Relaxed structures from a DFT study of CO adsorbed on Al-terminated Ni2Al3(10-11)

They can include metastable forms and reference structures, such as a clean host or a free molecule. Learned potentials proposed many of the starting structures, and made any amorphous part.

A slab (Al60CNi30O), relaxed in rev-vdW-DF2 with the first 50 atoms held:
92
Lattice="11.7163 0 0 -5.5533 10.3166 0 0 0 22.5" pbc="T T F"
Al 5.361 1.13 6
Al 1.908 3.193 6
Al -1.546 5.256 6
Al 6.716 7.32 6
Al 3.262 9.383 6
Al 2.685 0.572 6.107
Al 8.154 1.882 6.054
Al -0.769 2.635 6.107
Al 4.7 3.946 6.054
Al 7.493 4.698 6.107
Al 1.246 6.009 6.054
Al 4.039 6.762 6.107
Al -2.208 8.072 6.054
Al 0.585 8.825 6.107
Al 6.055 10.136 6.054
Ni 9.837 0.777 7.418
Ni 6.383 2.841 7.418
Ni 2.929 4.904 7.418
Ni -0.524 6.967 7.418
Ni -3.978 9.031 7.418
Ni 7.162 0.221 7.528
Ni 3.708 2.284 7.528
Ni 0.254 4.348 7.528
Ni -3.2 6.411 7.528
Ni 5.063 8.474 7.528
Al 2.598 0.427 8.839
Al -0.856 2.49 8.839
Al 7.407 4.553 8.839
Al 3.953 6.617 8.839
Al 0.499 8.68 8.839
Al 5.391 1.179 8.892
Al 8.184 1.932 8.946
Al 1.937 3.243 8.892
Al 4.73 3.995 8.946
Al -1.517 5.306 8.892
Al 1.276 6.059 8.946
Al 6.746 7.369 8.892
Al -2.178 8.122 8.946
Al 3.292 9.433 8.892
Al 6.085 10.185 8.946
Ni 7.074 0.074 10.257
Ni 3.62 2.138 10.257
Ni 0.166 4.201 10.257
Ni -3.287 6.264 10.257
Ni 4.975 8.328 10.257
Ni 0.945 1.582 10.366
Ni 9.207 3.645 10.366
Ni 5.753 5.708 10.366
Ni 2.299 7.771 10.366
Ni -1.155 9.835 10.366
Al 8.105 1.791 11.633
Al 4.643 3.858 11.643
Al 1.187 5.924 11.648
Al 6.006 10.046 11.635
Al 2.611 0.449 11.697
Al -0.842 2.501 11.694
Al 7.424 4.585 11.719
Al 3.959 6.635 11.714
Al -2.263 7.981 11.667
Al 0.514 8.695 11.703
Al 5.417 1.22 11.765
Al 1.956 3.281 11.768
Al -1.493 5.344 11.792
Al 6.759 7.413 11.784
Al 3.316 9.465 11.768
Ni 9.099 3.462 13.148
Ni 0.827 1.408 13.166
Ni 5.621 5.501 13.193
Ni 2.211 7.583 13.192
Ni -3.925 9.134 13.22
Ni -1.25 9.672 13.196
Ni 9.905 0.838 13.254
Ni 6.434 2.92 13.289
Ni 2.937 4.981 13.275
Ni -0.452 7.068 13.253
Al 8.014 1.583 14.399
Al -0.766 2.699 14.446
Al 4.507 3.675 14.421
Al 1.044 5.763 14.444
Al 5.955 9.885 14.441
Al 2.696 0.642 14.457
Al 5.348 1.117 14.48
Al 1.843 3.185 14.475
Al 7.513 4.715 14.487
Al -1.634 5.289 14.525
Al 4.083 6.783 14.478
Al 6.73 7.292 14.501
Al -2.286 7.948 14.51
Al 0.66 8.899 14.456
Al 3.311 9.329 14.474
C -3.352 6.52 15.269
O 8.71 5.221 15.886

A slab (Al60CNi30O), relaxed in rev-vdW-DF2 with the first 50 atoms held:
92
Lattice="11.7163 0 0 -5.5533 10.3166 0 0 0 22.5" pbc="T T F"
Al 5.361 1.13 6
Al 1.908 3.193 6
Al -1.546 5.256 6
Al 6.716 7.32 6
Al 3.262 9.383 6
Al 2.685 0.572 6.107
Al 8.154 1.882 6.054
Al -0.769 2.635 6.107
Al 4.7 3.946 6.054
Al 7.493 4.698 6.107
Al 1.246 6.009 6.054
Al 4.039 6.762 6.107
Al -2.208 8.072 6.054
Al 0.585 8.825 6.107
Al 6.055 10.136 6.054
Ni 9.837 0.777 7.418
Ni 6.383 2.841 7.418
Ni 2.929 4.904 7.418
Ni -0.524 6.967 7.418
Ni -3.978 9.031 7.418
Ni 7.162 0.221 7.528
Ni 3.708 2.284 7.528
Ni 0.254 4.348 7.528
Ni -3.2 6.411 7.528
Ni 5.063 8.474 7.528
Al 2.598 0.427 8.839
Al -0.856 2.49 8.839
Al 7.407 4.553 8.839
Al 3.953 6.617 8.839
Al 0.499 8.68 8.839
Al 5.391 1.179 8.892
Al 8.184 1.932 8.946
Al 1.937 3.243 8.892
Al 4.73 3.995 8.946
Al -1.517 5.306 8.892
Al 1.276 6.059 8.946
Al 6.746 7.369 8.892
Al -2.178 8.122 8.946
Al 3.292 9.433 8.892
Al 6.085 10.185 8.946
Ni 7.074 0.074 10.257
Ni 3.62 2.138 10.257
Ni 0.166 4.201 10.257
Ni -3.287 6.264 10.257
Ni 4.975 8.328 10.257
Ni 0.945 1.582 10.366
Ni 9.207 3.645 10.366
Ni 5.753 5.708 10.366
Ni 2.299 7.771 10.366
Ni -1.155 9.835 10.366
Al 8.102 1.795 11.64
Al 4.647 3.858 11.64
Al 1.206 5.932 11.64
Al 6.005 10.064 11.641
Al 2.613 0.453 11.714
Al -0.846 2.512 11.71
Al -1.464 5.355 11.726
Al 3.967 6.635 11.709
Al 6.76 7.442 11.725
Al -2.266 7.975 11.694
Al 0.515 8.706 11.715
Al 5.409 1.214 11.767
Al 1.955 3.285 11.771
Al 7.437 4.605 11.756
Al 3.317 9.471 11.771
Ni 0.816 1.423 13.197
Ni 9.074 3.441 13.187
Ni 5.636 5.493 13.188
Ni -0.478 7.084 13.236
Ni 2.22 7.583 13.198
Ni -3.897 9.126 13.234
Ni -1.266 9.65 13.238
Ni 9.916 0.837 13.269
Ni 6.418 2.897 13.276
Ni 2.945 5 13.269
Al 8.009 1.576 14.411
Al 4.498 3.675 14.412
Al -1.682 5.339 14.362
Al 1.025 5.761 14.425
Al 6.851 7.239 14.363
Al 5.943 9.826 14.426
Al 2.69 0.652 14.48
Al 5.344 1.102 14.487
Al -0.774 2.754 14.459
Al 1.852 3.201 14.478
Al 4.141 6.812 14.458
Al 0.651 8.87 14.482
Al 3.296 9.339 14.476
Al 7.417 4.573 14.635
Al -2.3 7.917 14.669
C -3.27 6.294 15.302
O 7.878 5.347 16.216

A slab (Al60CNi30O), relaxed in rev-vdW-DF2 with the first 50 atoms held:
92
Lattice="11.7163 0 0 -5.5533 10.3166 0 0 0 22.5" pbc="T T F"
Al 5.361 1.13 6
Al 1.908 3.193 6
Al -1.546 5.256 6
Al 6.716 7.32 6
Al 3.262 9.383 6
Al 2.685 0.572 6.107
Al 8.154 1.882 6.054
Al -0.769 2.635 6.107
Al 4.7 3.946 6.054
Al 7.493 4.698 6.107
Al 1.246 6.009 6.054
Al 4.039 6.762 6.107
Al -2.208 8.072 6.054
Al 0.585 8.825 6.107
Al 6.055 10.136 6.054
Ni 9.837 0.777 7.418
Ni 6.383 2.841 7.418
Ni 2.929 4.904 7.418
Ni -0.524 6.967 7.418
Ni -3.978 9.031 7.418
Ni 7.162 0.221 7.528
Ni 3.708 2.284 7.528
Ni 0.254 4.348 7.528
Ni -3.2 6.411 7.528
Ni 5.063 8.474 7.528
Al 2.598 0.427 8.839
Al -0.856 2.49 8.839
Al 7.407 4.553 8.839
Al 3.953 6.617 8.839
Al 0.499 8.68 8.839
Al 5.391 1.179 8.892
Al 8.184 1.932 8.946
Al 1.937 3.243 8.892
Al 4.73 3.995 8.946
Al -1.517 5.306 8.892
Al 1.276 6.059 8.946
Al 6.746 7.369 8.892
Al -2.178 8.122 8.946
Al 3.292 9.433 8.892
Al 6.085 10.185 8.946
Ni 7.074 0.074 10.257
Ni 3.62 2.138 10.257
Ni 0.166 4.201 10.257
Ni -3.287 6.264 10.257
Ni 4.975 8.328 10.257
Ni 0.945 1.582 10.366
Ni 9.207 3.645 10.366
Ni 5.753 5.708 10.366
Ni 2.299 7.771 10.366
Ni -1.155 9.835 10.366
Al 8.093 1.812 11.634
Al 1.207 5.931 11.624
Al -2.25 7.993 11.645
Al 2.626 0.457 11.727
Al -0.861 2.507 11.693
Al 1.944 3.292 11.731
Al 4.638 3.837 11.672
Al 7.439 4.57 11.731
Al 3.969 6.666 11.737
Al 0.506 8.684 11.699
Al 5.992 10.045 11.674
Al 5.421 1.203 11.776
Al -1.473 5.343 11.774
Al 6.784 7.412 11.777
Al 3.299 9.489 11.769
Ni 0.855 1.438 13.139
Ni 5.658 5.549 13.061
Ni 9.079 3.437 13.242
Ni 2.954 4.95 13.176
Ni -1.266 9.644 13.231
Ni 9.883 0.878 13.262
Ni 6.401 2.906 13.273
Ni -0.456 7.072 13.254
Ni 2.199 7.555 13.262
Ni -3.948 9.131 13.278
Al 7.911 1.46 14.366
Al -0.676 2.779 14.429
Al 2.002 3.13 14.422
Al 1.028 5.626 14.353
Al -2.398 7.776 14.411
Al 0.723 9.006 14.421
Al 3.488 9.219 14.446
Al 2.677 0.582 14.525
Al 5.242 1.194 14.473
Al 7.506 4.679 14.534
Al -1.62 5.283 14.483
Al 5.983 10.136 14.548
Al 4.597 3.857 14.581
Al 3.984 6.57 14.609
Al 6.539 7.579 14.554
C 6.025 5.818 15.15
O 4.803 5.32 15.816

A slab (Al60CNi30O), relaxed in rev-vdW-DF2 with the first 50 atoms held:
92
Lattice="11.7163 0 0 -5.5533 10.3166 0 0 0 22.5" pbc="T T F"
Al 5.361 1.13 6
Al 1.908 3.193 6
Al -1.546 5.256 6
Al 6.716 7.32 6
Al 3.262 9.383 6
Al 2.685 0.572 6.107
Al 8.154 1.882 6.054
Al -0.769 2.635 6.107
Al 4.7 3.946 6.054
Al 7.493 4.698 6.107
Al 1.246 6.009 6.054
Al 4.039 6.762 6.107
Al -2.208 8.072 6.054
Al 0.585 8.825 6.107
Al 6.055 10.136 6.054
Ni 9.837 0.777 7.418
Ni 6.383 2.841 7.418
Ni 2.929 4.904 7.418
Ni -0.524 6.967 7.418
Ni -3.978 9.031 7.418
Ni 7.162 0.221 7.528
Ni 3.708 2.284 7.528
Ni 0.254 4.348 7.528
Ni -3.2 6.411 7.528
Ni 5.063 8.474 7.528
Al 2.598 0.427 8.839
Al -0.856 2.49 8.839
Al 7.407 4.553 8.839
Al 3.953 6.617 8.839
Al 0.499 8.68 8.839
Al 5.391 1.179 8.892
Al 8.184 1.932 8.946
Al 1.937 3.243 8.892
Al 4.73 3.995 8.946
Al -1.517 5.306 8.892
Al 1.276 6.059 8.946
Al 6.746 7.369 8.892
Al -2.178 8.122 8.946
Al 3.292 9.433 8.892
Al 6.085 10.185 8.946
Ni 7.074 0.074 10.257
Ni 3.62 2.138 10.257
Ni 0.166 4.201 10.257
Ni -3.287 6.264 10.257
Ni 4.975 8.328 10.257
Ni 0.945 1.582 10.366
Ni 9.207 3.645 10.366
Ni 5.753 5.708 10.366
Ni 2.299 7.771 10.366
Ni -1.155 9.835 10.366
Al 8.104 1.815 11.646
Al 1.209 5.929 11.622
Al 2.622 0.469 11.742
Al -0.851 2.502 11.704
Al 1.938 3.287 11.742
Al 4.63 3.829 11.679
Al 7.433 4.582 11.722
Al 3.967 6.672 11.734
Al -2.252 7.987 11.65
Al 0.517 8.7 11.694
Al 6.017 10.042 11.663
Al 5.432 1.211 11.758
Al -1.473 5.346 11.773
Al 6.782 7.396 11.775
Al 3.314 9.498 11.762
Ni 5.638 5.541 13.085
Ni 0.844 1.392 13.229
Ni 2.96 4.96 13.169
Ni -0.426 7.072 13.234
Ni 2.19 7.6 13.22
Ni -1.259 9.66 13.198
Ni 9.9 0.887 13.275
Ni 6.423 2.919 13.255
Ni 9.102 3.465 13.255
Ni -3.927 9.089 13.295
Al 7.94 1.56 14.397
Al -0.66 2.787 14.446
Al 2.042 3.128 14.427
Al 1.068 5.644 14.359
Al -2.321 7.803 14.43
Al 0.657 8.972 14.438
Al 2.682 0.541 14.545
Al 5.247 1.2 14.451
Al 7.499 4.712 14.499
Al -1.581 5.299 14.483
Al 6.657 7.323 14.494
Al 3.309 9.355 14.461
Al 5.9 9.885 14.466
Al 4.626 3.849 14.597
Al 3.912 6.743 14.604
C 5.368 5.592 15.206
O 6.719 5.884 15.758

A slab (Al60CNi30O), relaxed in rev-vdW-DF2 with the first 50 atoms held:
92
Lattice="11.7163 0 0 -5.5533 10.3166 0 0 0 22.5" pbc="T T F"
Al 5.361 1.13 6
Al 1.908 3.193 6
Al -1.546 5.256 6
Al 6.716 7.32 6
Al 3.262 9.383 6
Al 2.685 0.572 6.107
Al 8.154 1.882 6.054
Al -0.769 2.635 6.107
Al 4.7 3.946 6.054
Al 7.493 4.698 6.107
Al 1.246 6.009 6.054
Al 4.039 6.762 6.107
Al -2.208 8.072 6.054
Al 0.585 8.825 6.107
Al 6.055 10.136 6.054
Ni 9.837 0.777 7.418
Ni 6.383 2.841 7.418
Ni 2.929 4.904 7.418
Ni -0.524 6.967 7.418
Ni -3.978 9.031 7.418
Ni 7.162 0.221 7.528
Ni 3.708 2.284 7.528
Ni 0.254 4.348 7.528
Ni -3.2 6.411 7.528
Ni 5.063 8.474 7.528
Al 2.598 0.427 8.839
Al -0.856 2.49 8.839
Al 7.407 4.553 8.839
Al 3.953 6.617 8.839
Al 0.499 8.68 8.839
Al 5.391 1.179 8.892
Al 8.184 1.932 8.946
Al 1.937 3.243 8.892
Al 4.73 3.995 8.946
Al -1.517 5.306 8.892
Al 1.276 6.059 8.946
Al 6.746 7.369 8.892
Al -2.178 8.122 8.946
Al 3.292 9.433 8.892
Al 6.085 10.185 8.946
Ni 7.074 0.074 10.257
Ni 3.62 2.138 10.257
Ni 0.166 4.201 10.257
Ni -3.287 6.264 10.257
Ni 4.975 8.328 10.257
Ni 0.945 1.582 10.366
Ni 9.207 3.645 10.366
Ni 5.753 5.708 10.366
Ni 2.299 7.771 10.366
Ni -1.155 9.835 10.366
Al 8.097 1.796 11.634
Al 4.644 3.86 11.635
Al -2.254 7.98 11.648
Al 6.004 10.044 11.644
Al 2.611 0.441 11.714
Al -0.836 2.52 11.718
Al 7.41 4.571 11.694
Al 1.193 5.917 11.668
Al 3.966 6.638 11.698
Al 0.504 8.7 11.703
Al 5.408 1.216 11.768
Al 1.97 3.275 11.784
Al -1.494 5.345 11.792
Al 6.77 7.405 11.767
Al 3.315 9.475 11.766
Ni 9.097 3.463 13.148
Ni 0.825 1.367 13.194
Ni 2.996 5 13.219
Ni 5.657 5.523 13.167
Ni 2.201 7.61 13.196
Ni -1.279 9.668 13.191
Ni 9.883 0.86 13.289
Ni 6.404 2.929 13.254
Ni -0.471 7.078 13.254
Ni -3.914 9.074 13.276
Al 7.958 1.617 14.4
Al 4.526 3.737 14.439
Al 7.547 4.73 14.447
Al -2.327 7.78 14.445
Al 5.907 9.837 14.421
Al 2.684 0.621 14.478
Al 5.291 1.146 14.474
Al -0.764 2.661 14.485
Al 1.876 3.193 14.501
Al -1.481 5.198 14.526
Al 1.174 5.879 14.51
Al 4.095 6.804 14.457
Al 6.74 7.259 14.475
Al 0.614 8.925 14.456
Al 3.256 9.364 14.48
C 0.425 4.266 15.275
O -0.886 3.955 15.881
